First-principles data

Within optB88-vdW//rev-vdW-DF2, cyclo[C(CH3)(O)CHCHCHCH](ads) + O(ads) → cyclo[C(CH3)(O)CHCCHCH](ads) + OH(ads) on Rh(100) (remark: the same calculation in rev-vdW-DF2 missed its lab check) is found to have an activation barrier with respect to the separately adsorbed reactants of 1.51 eV.